Simulation summary

| Compound | Symmetry | Method | B0 [GPa] | measured |
|---|---|---|---|---|
| TbFe2B2 | I4/mmm | r2SCAN meta-GGA | 137 | - |
| La2GaN3 | C2/c | r2SCAN meta-GGA | 132 | - |
| LiReO4 | P-1 | r2SCAN meta-GGA | 29 | - |
| AlAsO4 | Cmmm | r2SCAN meta-GGA | 237 | AlAsO4 (trigonal, P3121): bulk modulus 36 GPa |